Simulation summary

With r²SCAN, we obtain for SrMg3In4 (P4/mmm) a CIELAB lightness L* of 89, an a* coordinate in CIELAB color space of 4, a CIELAB b* (+ yellow, − blue) of 1 and a C*_ab of 4.